Calculated properties

We ran DFT-r2SCAN on HfN4Ti4 (#15) and found that its formation energy is -1.77 eV/atom.
When CaGe2Ru2 (#129) is calculated with DFT-r2SCAN, the formation energy is -0.44 eV/atom.
We ran DFT-HSE06 on BiO7Y3 (#63) and found that its formation energy is -2.81 eV/atom.
We ran r2SCAN+rVV10 on KNa5Si4B12 (P3m1) and found that its formation energy is -0.10 eV/atom.